Computed values

hydrolytic Si-O bond cleavage in SiH2(SiH3)-OH, representing silicon, by water in water, associative mechanism, in pure water, 3 extra water molecules treated explicitly by B3LYP-D4/C-PCM (remark: this method missed its lab check) -> ΔG(lower → upper point) at T = 25 °C using the barrier-determining pair from ωB97M-V 101.4 kJ/mol
cleavage of the Si–O bond in Si(OH)3-OH by aqueous H3PO4, plus 2 explicit H2O, etchant conc. 1 M, proceeding associatively by B3LYP-D4/C-PCM (remark: this method missed its lab check) -> ΔG(lower → upper point) at T = 25 °C using the barrier-determining pair from ωB97M-V 52.8 kJ/mol
cleavage of the Ti–O bond by aqueous OH⁻ in the Ti(OH)3-OTi(OH)3 cluster model of TiO2, no extra explicit waters, [etchant] = 1 mol/L, by hydrolysis by B3LYP-D4/C-PCM (remark: this method missed its lab check; the metal has fewer neighbors than in many solids, so may react far more easily than its film; the metal may hold too few waters; with so few waters the barrier may be far off; ωB97M-V's barriers on metals are below measured ones; forms with a further bridge, which can be much lower, were left out) -> ΔG(lower → upper point) at T = 25 °C using the barrier-determining pair from ωB97M-V 35.6 kJ/mol
acidic Hf–N hydrolysis of Hf(OH)3-NHHf(OH)3 (oxidized Hf nitride surface cluster) with H3O⁺(aq), reactants plus 3 explicit H2O, etchant conc. 1 M, hydrolysis route by B3LYP-D4/C-PCM (remark: this method missed its lab check; the vibrations don't confirm a saddle; the metal has fewer neighbors than in many solids, so may react far more easily than its film; the metal may hold too few waters; ωB97M-V's barriers on metals are below measured ones; forms with a further bridge, which can be much lower, were left out) -> ΔG(lower → upper point) at T = 25 °C using the barrier-determining pair from ωB97M-V 44.4 kJ/mol
the aqueous cleavage of the Si-O bond of Si(OSiH3)2(CH3)-OSiH3 (a cluster model of a low-k organosilicate) by water (helped by acetic acid), 3 further explicit waters, etchant at 1 mol/L, associative path by B3LYP-D4/C-PCM (remark: this method missed its lab check) -> ΔG(lower → upper point) at T = 25 °C using the barrier-determining pair from ωB97M-V 97.6 kJ/mol
cleavage of the Si–N bond by aqueous H2PO4⁻ in the Si(CH3)(NH2)2-NHSiH3 cluster model of SiCN, plus 3 explicit H2O, etchant conc. 1 M, proceeding associatively by B3LYP-D4/C-PCM (remark: this method missed its lab check; probably overstates the barrier, as another protonated group would leave first; ωB97M-V's Si-N barriers are far below those from measured etch rates) -> ΔG(lower → upper point) at T = 25 °C using the barrier-determining pair from ωB97M-V 30.4 kJ/mol
aqueous reaction Si(NHSiH3)F2-NHSiH3 + H2F3⁻ (Si–N scission, SiN_x cluster model), plus 3 explicit H2O, etchant conc. 1 M, proceeding associatively by B3LYP-D4/C-PCM (remark: this method missed its lab check; rough, as its top isn't a saddle; ωB97M-V's Si-N barriers are far below those from measured etch rates) -> ΔG(lower → upper point) at T = 25 °C using the barrier-determining pair from ωB97M-V 53.5 kJ/mol
the aqueous cleavage of the Si-N bond of Si(NH2)(OH)2-NH2 (a cluster model of silicon nitride) by H2F3⁻, 3 further explicit waters, etchant at 1 mol/L, associative path by B3LYP-D4/C-PCM (remark: this method missed its lab check; ωB97M-V's Si-N barriers are far below those from measured etch rates) -> ΔG(lower → upper point) at T = 25 °C using the barrier-determining pair from ωB97M-V 39.4 kJ/mol
Si-O bond breaking by H2O, with assistance from H2SO4, in the water-solvated Si(OSiH3)3-OH cluster model of SiO2, 3 additional explicit water molecules, 1 M preassociated etchant, associative pathway by B3LYP-D4/C-PCM (remark: this method missed its lab check) -> ΔG(lower → upper point) at T = 25 °C using the barrier-determining pair from ωB97M-V 70.6 kJ/mol
Si-C bond cleavage of SiF3-CH=CH2 by OH⁻ (aq), a model cluster for low-k dielectric films, pristine or plasma-treated, plus 3 explicit H2O, etchant conc. 1 M, proceeding associatively by B3LYP-D4/C-PCM (remark: this method missed its lab check) -> ΔG(lower → upper point) at T = 25 °C using the barrier-determining pair from ωB97M-V 138.8 kJ/mol
Si-O bond breaking by H2O, with assistance from H3PO4, in the water-solvated SiF3-OSi(OH)2F cluster model of SiO2, plus 3 explicit H2O, etchant conc. 1 M, proceeding associatively by B3LYP-D4/C-PCM (remark: this method missed its lab check; rough, as its top isn't a saddle) -> ΔG(lower → upper point) at T = 25 °C using the barrier-determining pair from ωB97M-V 29.6 kJ/mol
Si–O bond cleavage in Si(OSiH3)(OH)2-OH (SiO2 cluster model) by HO2⁻ in aqueous solution with the anion's O–O bond left intact, plus 3 explicit H2O, etchant conc. 1 M, proceeding associatively by B3LYP-D4/C-PCM (remark: this method missed its lab check) -> ΔG(lower → upper point) at T = 25 °C using the barrier-determining pair from ωB97M-V 85.8 kJ/mol
the aqueous cleavage of the Hf-O bond of Hf(OH)3-OTi(OH)3 (a cluster model of doped or mixed HfO2) by acid hydrolysis with H3O⁺, 3 further explicit waters, etchant at 1 mol/L, hydrolysis by B3LYP-D4/C-PCM (remark: this method missed its lab check; the metal has fewer neighbors than in many solids, so may react far more easily than its film; the metal may hold too few waters; ωB97M-V's barriers on metals are below measured ones; forms with a further bridge, which can be much lower, were left out) -> ΔG(lower → upper point) at T = 25 °C using the barrier-determining pair from ωB97M-V 82.2 kJ/mol
wet-etch reaction in which HF in water breaks the Si-Si bond of silicon modeled as a SiF3-SiH(SiH3)2 cluster, plus 3 explicit H2O, etchant conc. 1 M, proceeding associatively by B3LYP-D4/C-PCM (remark: this method missed its lab check; B3LYP-D4 and ωB97M-V disagree, so the saddle may be misplaced; a lower path may exist) -> ΔG(lower → upper point) at T = 25 °C using the barrier-determining pair from ωB97M-V 117.6 kJ/mol
Si-O bond-breaking step in the wet etch of Si(CH3)(OH)2-OSi(OH)3 (cluster model of an organosilicate low-k dielectric) by aqueous HF2⁻ with NH4⁺, 3 additional explicit water molecules, 1 M preassociated etchant, associative pathway by B3LYP-D4/C-PCM (remark: this method missed its lab check) -> ΔG(lower → upper point) at T = 25 °C using the barrier-determining pair from ωB97M-V 48.9 kJ/mol
the aqueous cleavage of the Si-Si bond of SiH2(SiH3)-SiH3 (a cluster model of silicon) by F⁻, 6 further explicit waters, etchant at 1 mol/L, associative path by B3LYP-D4/C-PCM (remark: this method missed its lab check) -> ΔG(lower → upper point) at T = 25 °C using the barrier-determining pair from ωB97M-V 118.7 kJ/mol